DFT results

- ReMoS2Te2 (P3m1): LAK density of states N(E) averaged over approximately EF ± 0.2 eV 0.502 states/eV per atom
- AlCu (P6̄m2), +0.8% biaxial strain in the (0001) plane: PBEsol+D3(BJ)-ATM density of states N(E) averaged over approximately EF ± 0.2 eV 0.237 states/eV per atom, strain energy per atom 1.167 meV atom⁻¹, average in-plane stress (tensile positive) 1.749 GPa
- Ag₂PdSn (Pm), +1.6% uniaxial strain along [100], other dimensions held: DFT-PBEsol density of states N(E) averaged over approximately EF ± 0.2 eV 0.360 states/eV per atom, strain energy per atom 2.016 meV atom⁻¹, σ_uniaxial (tensile > 0) 2.293 GPa
- MgLi₂Sn (Fm3̄m): DFT (LDA) density of states N(E) averaged over approximately EF ± 0.2 eV 0.215 states/eV per atom, ⟨vF⟩ 8.219 10⁵ m/s
- purple plague (AuAl₂): DFT (r2SCAN) density of states N(E) averaged over approximately EF ± 0.2 eV 0.293 states/eV per atom, ⟨vF⟩ 11.24 10⁵ m/s, Tm 1417 K [experiment: melting point 1060 °C (CaF2 type)]
- face-centered cubic Pd: DFT-PBEsol density of states N(E) averaged over approximately EF ± 0.2 eV 2.138 states/eV per atom, ⟨vF⟩ 2.963 10⁵ m/s, Tm 1784 K [experiment: melting point 1550 °C (fcc)]
- Ag₅NiSn₂ (Pmm2), +2.4% uniaxial strain along [001]: WC density of states N(E) averaged over approximately EF ± 0.2 eV 0.329 states/eV per atom
- Au₂PbPSb (Amm2), +3.6% uniaxial strain along [010], other dimensions held: DFT-PBEsol density of states N(E) averaged over approximately EF ± 0.2 eV 0.364 states/eV per atom, strain energy per atom 7.281 meV atom⁻¹, σ_uniaxial (tensile > 0) 2.422 GPa
- Hf₂Ti₂CN₃ (R3m), +2% biaxial strain in the (0001) plane: DFT (LDA) density of states N(E) averaged over approximately EF ± 0.2 eV 0.349 states/eV per atom, strain energy per atom 14.85 meV atom⁻¹, average in-plane stress (tensile positive) 10.93 GPa
- FeCuSi₂ (Pmn2₁): DFT-PBEsol density of states N(E) averaged over approximately EF ± 0.2 eV 0.309 states/eV per atom, degree of spin polarisation around EF 24.67 %, largest on-site spin moment 0.951 Bohr magnetons
- IrCu (R3̄m), started as CuPt type: DFT (r2SCAN) density of states N(E) averaged over approximately EF ± 0.2 eV 1.105 states/eV per atom, ⟨vF⟩ 3.834 10⁵ m/s
- PbZn₄Se₅ (I4/mmm), on the lattice of PbSn4Se5: rev-vdW-DF2 (remark: doubtful) density of states N(E) averaged over approximately EF ± 0.2 eV 0.256 states/eV per atom
- AgAu₂Sn (Pmm2): WC density of states N(E) averaged over approximately EF ± 0.2 eV 0.296 states/eV per atom
- AlCNi₃ (Pm3̄m): DFT-PBE density of states N(E) averaged over approximately EF ± 0.2 eV 0.426 states/eV per atom, Hill shear modulus 74.49 GPa, Young's modulus (Voigt–Reuss–Hill average) 199.0 GPa, elastic tensor component C11 369.6 GPa, elastic tensor component C12 118.3 GPa, elastic tensor component C44 51.75 GPa
- moncheite (PtTe₂): SCAN density of states N(E) averaged over approximately EF ± 0.2 eV 0.395 states/eV per atom, ⟨vF⟩ 6.049 10⁵ m/s
- hcp Pb (P6₃/mmc): WC density of states N(E) averaged over approximately EF ± 0.2 eV 0.524 states/eV per atom, ⟨vF⟩ 11.96 10⁵ m/s
- BaN₂ (C2/c), -3.6% uniaxial strain along [100], other dimensions held: DFT-PBEsol density of states N(E) averaged over approximately EF ± 0.2 eV 0.461 states/eV per atom, strain energy per atom 6.988 meV atom⁻¹, σ_uniaxial (tensile > 0) -3.655 GPa
- Ba2TaZrO6 (P4/mmm), at 7.5 GPa: PBE+rVV10L density of states N(E) averaged over approximately EF ± 0.2 eV 0.184 states/eV per atom
- PdPtNi2 (Cmmm): DFT (LDA) density of states N(E) averaged over approximately EF ± 0.2 eV 1.661 states/eV per atom, ⟨vF⟩ 2.525 10⁵ m/s, degree of spin polarisation around EF -58.97 %, largest on-site spin moment 0.703 Bohr magnetons
- VTi3Si2Ge2 (Pm), +1.2% biaxial strain in the (010) plane: LAK density of states N(E) averaged over approximately EF ± 0.2 eV 0.483 states/eV per atom
- TaNb₃Mo₂C₃ (P3m1): DFT (r2SCAN) density of states N(E) averaged over approximately EF ± 0.2 eV 0.384 states/eV per atom
- MgZn (Pm-3m): DFT-PBEsol density of states N(E) averaged over approximately EF ± 0.2 eV 0.317 states/eV per atom, ⟨vF⟩ 12.91 10⁵ m/s
- Ti2CGe MAX phase (P63/mmc), +2% uniaxial strain along [0001]: DFT (LDA) (remark: doubtful) density of states N(E) averaged over approximately EF ± 0.2 eV 0.414 states/eV per atom
- Ru₃Ir (P3̄m1), +2% biaxial strain in the (11-20) plane: DFT (r2SCAN) density of states N(E) averaged over approximately EF ± 0.2 eV 0.858 states/eV per atom, strain energy per atom 23.73 meV atom⁻¹, average in-plane stress (tensile positive) 13.57 GPa
- WHfSe₂Te₂ (P6̄m2): PBE+D3(BJ) density of states N(E) averaged over approximately EF ± 0.2 eV 0.578 states/eV per atom
- Co₂Pd (P6̄m2): DFT-PBEsol density of states N(E) averaged over approximately EF ± 0.2 eV 0.985 states/eV per atom, degree of spin polarisation around EF -69.93 %, largest on-site spin moment 1.891 Bohr magnetons
- Fe₄RhCo₃ (P4/mmm), -1.2% biaxial strain in the (001) plane: DFT (LDA) density of states N(E) averaged over approximately EF ± 0.2 eV 1.028 states/eV per atom, degree of spin polarisation around EF -60.96 %, largest on-site spin moment 2.694 Bohr magnetons
- cubic CdTiO₃: DFT (LDA) (remark: doubtful) density of states N(E) averaged over approximately EF ± 0.2 eV 0.028 states/eV per atom
- TaSSe (R3m): optB88-vdW density of states N(E) averaged over approximately EF ± 0.2 eV 0.825 states/eV per atom, ⟨vF⟩ 2.439 10⁵ m/s
- TaN (P63mc): DFT-PBEsol density of states N(E) averaged over approximately EF ± 0.2 eV 0.229 states/eV per atom, ⟨vF⟩ 3.148 10⁵ m/s
- hexagonal TaB₂, +0.75% biaxial strain in the (0001) plane: DFT (LDA) density of states N(E) averaged over approximately EF ± 0.2 eV 0.306 states/eV per atom, ⟨vF⟩ 9.212 10⁵ m/s, strain energy per atom 1.765 meV atom⁻¹, average in-plane stress (tensile positive) 4.409 GPa
- SnSb7 (R-3): DFT-PBE density of states N(E) averaged over approximately EF ± 0.2 eV 0.475 states/eV per atom